{"compound": "tetragonal Fe2Al", "space_group": "#141", "system": "(001)-oriented surface, 5.6 Å thick film", "method": "LDA", "vacuum work function [eV]": 4.4}
{"compound": "trigonal ordered NaNbSe1.5S0.5", "space_group": "#156", "method": "mTASK", "remark": "doubtful", "harmonic average of the effective mass of holes over crystal directions [m_0]": 0.724}
{"compound": "tetragonal HfPd2Cu", "space_group": "#123", "system": "(110)-oriented surface, 9.4 Å thick film", "method": "r2SCAN+rVV10+SOC", "remark": "doubtful", "DOS within ~0.2 eV of E_F [states/eV per atom]": 0.375}
{"compound": "RhSb", "space_group": "Pnma", "system": "(001) surface, 15.8 Å film", "method": "LDA", "remark": "doubtful: it includes the strain energy of another functional's geometry", "surface energy [J/m2]": 1.3}
{"compound": "WSTe", "system": "Bi on the Te site in a sheet, 1 of 12 replaced", "method": "r2SCAN+rVV10", "remark": "doubtful", "EA [eV]": 4.7}
{"compound": "tetragonal MgAlFe2Ni4C2", "space_group": "#139", "method": "HSE06", "DOS within ~0.4 eV of E_F [states/eV per atom]": 0.218, "largest normal-mode wavenumber at the simulation cell's Brillouin-zone center [cm^-1]": 896.7, "Poisson's ratio ν_H in the Hill approximation": 0.278, "longitudinal wave speed c_L in a polycrystal [km/s]": 7.485, "transverse sound velocity v_t of the polycrystalline aggregate [km/s]": 4.153, "elastic Debye temperature θ_D [K]": 632.4}
{"compound": "orthorhombic Al5N3O3", "space_group": "#25", "system": "S on the O site (2-fold site), 1 of 12 replaced", "method": "SevenNet-l3i5 (machine-learned potential)", "substitutional energy [eV]": 3.5}
{"compound": "Mn2HfWO8", "space_group": "Cmmm", "system": "S substituting for O (next to 2 Mn and 1 W), 1 in 16", "method": "optB88-vdW", "remark": "not the ground state", "net spin magnetization integrated over the cell [μB]": 16, "maximum spin magnetic moment on a single atom [μB]": 3.551}
{"compound": "tetragonal RuIr6Ga", "space_group": "#123", "system": "Co on the Ru site, 1 of 4 replaced", "method": "HSE06", "DOS within ~0.4 eV of E_F [states/eV per atom]": 0.522, "spin polarization near E_F [%]": 3.37, "net spin magnetization integrated over the cell [μB]": 2.891, "maximum spin magnetic moment on a single atom [μB]": 2.449}
{"compound": "orthorhombic TiNiSi", "system": "neutral Si vacancy defect, 24-atom supercell, referenced to the pure elements", "method": "r2SCAN", "E_form [eV]": 3.8}
{"compound": "ZrTiAs", "space_group": "I4/mmm", "system": "(100) surface, 3.7 Å film", "method": "PBEsol", "surface energy [J/m2]": 2.1}
{"compound": "monoclinic ordered Hf0.75Zr0.25Se1.5Te0.5", "space_group": "#10", "system": "neutral H in an interstitial position, 24-atom supercell, referenced to the pure elements", "method": "r2SCAN+D3(BJ)-ATM", "E_form [eV]": 0.9}
{"compound": "monoclinic La6GeTe5", "space_group": "#12", "system": "Br on the Te site (site 3 of 3), 1 of 15 replaced", "method": "HSE06", "substitutional energy [eV]": 0.6}
{"compound": "triclinic Pb4CdSTe4", "space_group": "#2", "system": "neutral Cd self-interstitial, 30-atom supercell, referenced to the pure elements", "method": "PET-OMat-S (machine-learned potential)", "E_form [eV]": 1.0}
{"compound": "tetragonal YPdAl5", "space_group": "#123", "system": "neutral Al vacancy defect (12-fold site), 28-atom simulation cell", "method": "PBEsol", "DOS within ~0.4 eV of E_F [states/eV per atom]": 0.286}
{"compound": "rhombohedral Rh3Bi2S2", "space_group": "#166", "system": "Al on the Rh site, 1 of 12 replaced", "method": "HSE06", "DOS within ~0.4 eV of E_F [states/eV per atom]": 0.300}